{"compound": "Mo at the coincidence interface of Ir(111) with bcc Ta(110)", "system": "one impurity atom per 0.77 nm², near-coincidence match of 6:5 surface cells, in-plane rotation 19.5°, misfit accommodated by straining the tantalum 0.8% and -1.3%", "method": "RPBE", "remark": "the same calculation in r2SCAN missed its lab check; an idealized interface, with no sites tried inside the Ta; the conductor would break within itself first", "Rice-Wang ΔW_sep per solute, solute retained on the cleaved Ta surface (< 0 embrittling) [eV]": 2.12}
{"compound": "acid hydrolysis of the Si-C bond of Si(OH)3-CH2F by H3O⁺ in water (cluster model of an as-deposited or plasma-treated low-k film)", "system": "3 additional explicit H₂O, etchant at 1 mol L⁻¹, associative reaction path", "method": "ωB97M-V/SMD//B3LYP-D4", "remark": "this method missed its lab check; probably too high, as the hydronium must stay beside the bond", "ΔG‡ component at 25 °C from the electronic energy in vacuum [kJ/mol]": 105.5, "implicit solvation contribution to the free energy barrier at 25 °C [kJ/mol]": 30.0, "zero-point component ΔE_ZPE of the Gibbs activation energy at 25 °C [kJ/mol]": 1.4, "thermal enthalpy correction to ΔG‡ (excluding ZPE) at 25 °C [kJ/mol]": -2.3, "entropy correction (-TΔS) to the Gibbs activation energy at 25 °C [kJ/mol]": 56.3}
{"compound": "HfSiO4", "space_group": "I41/amd", "system": "Co on Hf's site, charge +1, spin 3, about C1 symmetry, nucleus: Co with 5 O at 1.93 to 2.13 Å, part of the defect and with the most spin", "method": "DD-PBE0 on HSE06 geometries", "remark": "transition-metal guests' couplings missed their lab check; a lower, rearranged state exists; the ground state is unsure; the orbital term is left out, and may be large", "⁵⁹Co isotropic hyperfine parameter a [MHz]": -119, "axial hyperfine interaction constant b for Co-59 (A∥ = a + 2b) [MHz]": 29.8}
{"compound": "InP", "system": "In-site Pt, μ_tot(q = 0) = 3 μB, μ_tot(q = -1) = 2 μB", "method": "HISS", "remark": "the spin is unsure", "total mass-weighted distortion ΔQ (0/-1) [amu^½ Å]": 3.59, "ΔR_max between charge states 0 and -1 [Å]": 0.15}
{"compound": "NbAl3", "space_group": "I4/mmm", "system": "interstitial S, most stable site, S next to 3 Al and 2 Nb, S taken from H2S with release of H2", "method": "PBEsol on rescaled r2SCAN geometries", "remark": "not checked against measurements", "E_sol (no ZPE) [eV]": 3.61, "energy of solution corrected for zero-point vibrations using r2SCAN frequencies [eV]": 3.55}
{"compound": "the reaction Ir(CH2CHCH2)(CO)3(g) + 3 O2(g) → Ir(s) + 3 CO2(g) + 3 CO(g) + 5/2 H2(g)", "method": "rev-vdW-DF2", "remark": "this method missed its lab check, putting depositions too far uphill", "ΔE_elec of reaction [eV]": -10.05, "Δ_rG at 200 °C, p_i = 1 bar for every gas [eV]": -13.18, "Δ_rG at 300 °C, p_i = 1 bar for every gas [eV]": -13.73, "Δ_rG at 400 °C, p_i = 1 bar for every gas [eV]": -14.28}
{"compound": "Re", "space_group": "P63/mmc", "system": "unsupported nanowire of diameter 0.77 nm with its axis along [10-10], made, 15 atoms in one repeat length", "method": "PBEsol on rescaled r2SCAN geometries", "DOS at E_F [states/(eV atom)]": 1.00}
{"compound": "reaction MoO2(acac)2(g) + 3/4 Al(CH3)3(g) → Mo(s) + 3/4 Al(acac)(CH3)2(g) + 1/2 CH2CCHCCH(g) + 9/2 HCHO(g)", "system": "acac: acetylacetonate", "method": "RPBE//rev-vdW-DF2", "remark": "this method missed its lab check, putting depositions too far uphill", "ΔE_elec of reaction [eV]": 5.99, "Δ_rG at 200 °C, p_i = 1 bar for every gas [eV]": 2.50, "Δ_rG at 300 °C, p_i = 1 bar for every gas [eV]": 1.86, "Δ_rG at 400 °C, p_i = 1 bar for every gas [eV]": 1.23}